Calculated properties

crystal & symmetry & system & theory & remark & result & expt. \\
\hline
BaSrTi$_2$O$_6$ & P4mm & Pb dopant on a Sr site, sublattice concentration 1/4 & GGA-PBE & - & lattice constant a 3.954 Å; lattice constant c 8.269 Å; mean distance from the doped site to its 12 nearest neighbours 2.847 Å; change in volume per atom 0.978 % & - \\
ScTaGa$_2$As$_2$ & F222 & - & PET-OMat-S (machine-learned potential) & - & formation energy -0.38 eV/atom & - \\
NbZn$_3$ & - & film, in (111) orientation,, around 9 angstroms thick, outermost zinc swapped out for cadmium & GGA-PBEsol & - & density of states within about 0.2 eV of the Fermi level 0.709 states/eV per atom & - \\
CoCuAl & I4mm & (110) surface, 10.0 Å film & PET-OMat-S (machine-learned potential) & - & surface energy 1.75 J/m2 & - \\
Co$_3$Fe & Pm$\bar{3}$m & (111) surface plane, 8.0-Å-thick slab & PET-OMat-S (machine-learned potential) & - & surface energy 2.15 J/m2 & - \\
TiSiC$_2$ & R3m & (11$\bar{2}$0) surface plane, 6.3-Å-thick slab & GGA-PBEsol & - & surface energy 2.12 J/m2 & - \\
Al$_3$PAsSb & Cm & (010) surface plane, 4.1-Å-thick slab & DFT-LDA & - & electron affinity 3.99 eV & - \\
Mg$_4$GaBi & R$\bar{3}$m & - & r2SCAN meta-GGA & - & density of states within about 0.4 eV of the Fermi level 0.132 states/eV per atom & - \\
α-quartz GeO2 & P3221 & - & rSCAN & - & calculated band gap 3.83 eV & band gap = 6.6 eV (hexagonal, quartz type) \\
ZrSe$_2$ & - & Bi dopant on a Zr site in a sheet, sublattice concentration 1/12 & PBE+rVV10L & doubtful: it includes the strain energy of another functional's geometry & substitution energy 3.74 eV & - \\
AlVSe4 & P2/m & sheet, 2 layers & PBE+D3(BJ) & - & cleavage energy 0.50 J/m2 & - \\
Hf$_2$W$_2$N$_5$ & C2/m & - & rev-vdW-DF2 & doubtful: it includes the strain energy of another functional's geometry & formation energy -1.29 eV/atom & - \\